Calculated properties

## mercury aluminum telluride (HgAl<sub>2</sub>Te<sub>4</sub>) (space group I-42m, No. 121)
at 0 K, r2SCAN+rVV10 results
largest clamped electro-optic coefficient: 9.57 pm/V
highest clamped EO figure of merit n³r: 239.2 pm/V
best-direction ratio of clamped n³r to the dielectric constant along the field: 17.86 pm/V

## SrSb<sub>2</sub>O<sub>2</sub>(CO<sub>3</sub>)<sub>2</sub> (space group Ccc2, No. 37)
at 0 K, PBEsol results
largest clamped electro-optic coefficient: 12.89 pm/V
highest clamped EO figure of merit n³r: 107.0 pm/V
maximum ratio of clamped n³r to the dielectric constant in the field direction: 7.84 pm/V

## K5Mo4O14F (space group C2/c)
at 0 K, the Pockels tensor results
largest clamped electro-optic coefficient: 0.00 pm/V
maximum ratio of clamped n³r to the dielectric constant in the field direction: 0.00 pm/V
clamped Pockels figure of merit n³r maximised over direction: 0.0 pm/V

## Ba<sub>2</sub>SeO<sub>5</sub> (space group I4mm, No. 107)
at 0 K, r2SCAN results
largest clamped electro-optic coefficient: 1.30 pm/V
best-direction ratio of clamped n³r to the dielectric constant along the field: 0.68 pm/V
highest clamped EO figure of merit n³r: 7.1 pm/V

## Na3POS3 (space group Cmc21)
at 0 K, r2SCAN results
largest clamped electro-optic coefficient: 1.58 pm/V
maximum ratio of clamped n³r to the dielectric constant in the field direction: 1.07 pm/V
clamped Pockels figure of merit n³r maximised over direction: 9.2 pm/V

## AgScS2 (space group R3m)
at 0 K, r2SCAN+rVV10 results
largest clamped electro-optic coefficient: 4.61 pm/V
clamped Pockels figure of merit n³r maximised over direction: 95.0 pm/V
maximum ratio of clamped n³r to the dielectric constant in the field direction: 4.61 pm/V

## KTi3NbO9 (space group Pmn21, no. 31)
at 0 K, r2SCAN results
largest clamped electro-optic coefficient: 20.46 pm/V
clamped Pockels figure of merit n³r maximised over direction: 207.9 pm/V
maximum ratio of clamped n³r to the dielectric constant in the field direction: 4.68 pm/V

## Ag2HgI4 (space group I-4)
at 0 K, r2SCAN+rVV10 results
largest clamped electro-optic coefficient: 14.42 pm/V
clamped Pockels figure of merit n³r maximised over direction: 173.1 pm/V
maximum ratio of clamped n³r to the dielectric constant in the field direction: 19.43 pm/V

## AgInSiS<sub>4</sub> (space group I-4, No. 82)
at 0 K, r2SCAN results
largest clamped electro-optic coefficient: 6.07 pm/V
highest clamped EO figure of merit n³r: 76.5 pm/V
best-direction ratio of clamped n³r to the dielectric constant along the field: 8.80 pm/V

## RbSr(CO<sub>3</sub>)F (space group P-6m2, No. 187)
at 0 K, r2SCAN results
largest clamped electro-optic coefficient: 3.26 pm/V
clamped Pockels figure of merit n³r maximised over direction: 12.2 pm/V
maximum ratio of clamped n³r to the dielectric constant in the field direction: 1.60 pm/V

## LiAsP<sub>2</sub>O<sub>7</sub> (space group P2<sub>1</sub>/c, No. 14)
at 0 K, the Pockels tensor results
largest clamped electro-optic coefficient: 0.00 pm/V
maximum ratio of clamped n³r to the dielectric constant in the field direction: 0.00 pm/V
clamped Pockels figure of merit n³r maximised over direction: 0.0 pm/V

## barium zinc chloride (Ba<sub>2</sub>ZnCl<sub>6</sub>) (space group P-62m, No. 189)
at 0 K, r2SCAN+rVV10 results
largest clamped electro-optic coefficient: 1.63 pm/V
highest clamped EO figure of merit n³r: 9.1 pm/V
best-direction ratio of clamped n³r to the dielectric constant along the field: 1.10 pm/V

## LaBeBO<sub>4</sub> (space group I-4, No. 82)
at 0 K, r2SCAN results
largest clamped electro-optic coefficient: 3.46 pm/V
clamped Pockels figure of merit n³r maximised over direction: 22.8 pm/V
maximum ratio of clamped n³r to the dielectric constant in the field direction: 1.84 pm/V

## rubidium tantalum oxide (RbTaO<sub>3</sub>) (space group R3m, No. 160)
at 0 K, r2SCAN results
largest clamped electro-optic coefficient: 46.80 pm/V
clamped Pockels figure of merit n³r maximised over direction: 485.3 pm/V
maximum ratio of clamped n³r to the dielectric constant in the field direction: 10.79 pm/V

## NH<sub>4</sub>La(SO<sub>4</sub>)<sub>2</sub> (space group P2<sub>1</sub>/m, No. 11)
at 0 K, the Pockels tensor results
largest clamped electro-optic coefficient: 0.00 pm/V
maximum ratio of clamped n³r to the dielectric constant in the field direction: 0.00 pm/V
clamped Pockels figure of merit n³r maximised over direction: 0.0 pm/V

## Ba<sub>2</sub>WO<sub>3</sub>F<sub>4</sub> (space group Cc, No. 9)
at 0 K, r2SCAN results
largest clamped electro-optic coefficient: 8.42 pm/V
maximum ratio of clamped n³r to the dielectric constant in the field direction: 2.56 pm/V
clamped Pockels figure of merit n³r maximised over direction: 49.0 pm/V

## thallium niobium oxide (Tl<sub>3</sub>NbO<sub>4</sub>) (space group P6<sub>3</sub>, No. 173)
at 0 K, r2SCAN results
largest clamped electro-optic coefficient: 8.83 pm/V
clamped Pockels figure of merit n³r maximised over direction: 73.8 pm/V
maximum ratio of clamped n³r to the dielectric constant in the field direction: 5.78 pm/V

## RbH<sub>2</sub>IBr<sub>2</sub> (space group Cm, No. 8)
at 0 K, r2SCAN+rVV10 results
largest clamped electro-optic coefficient: 12.01 pm/V
highest clamped EO figure of merit n³r: 68.2 pm/V
best-direction ratio of clamped n³r to the dielectric constant along the field: 6.31 pm/V

## NaAsP2Se6 (space group R3, no. 146)
at 0 K, r2SCAN results
largest clamped electro-optic coefficient: 6.61 pm/V
highest clamped EO figure of merit n³r: 146.2 pm/V
best-direction ratio of clamped n³r to the dielectric constant along the field: 6.52 pm/V

## BaTaO<sub>3</sub>F (space group Cmc2<sub>1</sub>, No. 36)
at 0 K, r2SCAN results
largest clamped electro-optic coefficient: 20.03 pm/V
clamped Pockels figure of merit n³r maximised over direction: 146.7 pm/V
maximum ratio of clamped n³r to the dielectric constant in the field direction: 5.92 pm/V

## K<sub>2</sub>NbO<sub>3</sub>(OH) (space group Pm, No. 6)
at 0 K, r2SCAN results
largest clamped electro-optic coefficient: 78.55 pm/V
clamped Pockels figure of merit n³r maximised over direction: 611.1 pm/V
maximum ratio of clamped n³r to the dielectric constant in the field direction: 14.02 pm/V

## NaAsP2Se3S3 (space group R3)
at 0 K, r2SCAN results
largest clamped electro-optic coefficient: 13.95 pm/V
highest clamped EO figure of merit n³r: 254.0 pm/V
best-direction ratio of clamped n³r to the dielectric constant along the field: 14.07 pm/V

## Li3YBr4Cl2 (space group C2)
at 0 K, r2SCAN+rVV10 results
largest clamped electro-optic coefficient: 1.17 pm/V
clamped Pockels figure of merit n³r maximised over direction: 6.5 pm/V
maximum ratio of clamped n³r to the dielectric constant in the field direction: 0.64 pm/V

## Cd(OH)Br (space group P6<sub>3</sub>mc, No. 186)
at 0 K, r2SCAN+rVV10 results
largest clamped electro-optic coefficient: 7.91 pm/V
highest clamped EO figure of merit n³r: 56.1 pm/V
best-direction ratio of clamped n³r to the dielectric constant along the field: 8.11 pm/V

## Ga2Te3 (space group Cc)
at 0 K, r2SCAN results
largest clamped electro-optic coefficient: 12.72 pm/V
highest clamped EO figure of merit n³r: 380.7 pm/V
best-direction ratio of clamped n³r to the dielectric constant along the field: 28.05 pm/V

## wurtzite GaAs (space group P6<sub>3</sub>mc, No. 186)
at 0 K, r2SCAN+rVV10 results
largest clamped electro-optic coefficient: 2.59 pm/V
highest clamped EO figure of merit n³r: 97.2 pm/V
best-direction ratio of clamped n³r to the dielectric constant along the field: 7.36 pm/V

## Tl<sub>8</sub>B<sub>2</sub>Se<sub>6</sub>BrCl (space group R3m, No. 160)
at 0 K, r2SCAN results
largest clamped electro-optic coefficient: 17.50 pm/V
clamped Pockels figure of merit n³r maximised over direction: 302.5 pm/V
maximum ratio of clamped n³r to the dielectric constant in the field direction: 11.04 pm/V

## cesium vanadium oxide (Cs<sub>3</sub>VO<sub>4</sub>) (space group Imm2, No. 44)
at 0 K, r2SCAN+rVV10 results
largest clamped electro-optic coefficient: 1.71 pm/V
clamped Pockels figure of merit n³r maximised over direction: 9.1 pm/V
maximum ratio of clamped n³r to the dielectric constant in the field direction: 0.98 pm/V

## sodium zinc tin sulfide (Na<sub>2</sub>ZnSnS<sub>4</sub>) (space group I-4, No. 82)
at 0 K, r2SCAN+rVV10 results
largest clamped electro-optic coefficient: 2.94 pm/V
highest clamped EO figure of merit n³r: 27.2 pm/V
best-direction ratio of clamped n³r to the dielectric constant along the field: 3.64 pm/V

## Pb(OH)Cl (space group Pnma)
at 0 K, the Pockels tensor results
largest clamped electro-optic coefficient: 0.00 pm/V
best-direction ratio of clamped n³r to the dielectric constant along the field: 0.00 pm/V
highest clamped EO figure of merit n³r: 0.00 pm/V

## lithium nitride (LiN<sub>3</sub>) (space group I-4m2, No. 119)
at 0 K, r2SCAN results
largest clamped electro-optic coefficient: 4.25 pm/V
highest clamped EO figure of merit n³r: 17.2 pm/V
best-direction ratio of clamped n³r to the dielectric constant along the field: 5.01 pm/V

## RbHSeO<sub>3</sub> (space group P1, No. 1)
at 0 K, r2SCAN results
largest clamped electro-optic coefficient: 7.13 pm/V
clamped Pockels figure of merit n³r maximised over direction: 29.0 pm/V
maximum ratio of clamped n³r to the dielectric constant in the field direction: 4.79 pm/V